Computed values

compound & symmetry & system & theory & computed E$_g$ [eV] \\
\hline
AgY2Ge2 & P4/mbm & +1% biaxial strain in the (100) plane & DFT (PBEsol) & 0.00 \\